Computed values

We ran PBEsol, Reuss's bound at 300 K, on the crystal relaxed again in that on rutile-type NiF2 and found that its bulk modulus is 118 GPa. In the lab, NiF2 (P42/mnm) shows a bulk modulus of 120.7 GPa (adiabatic).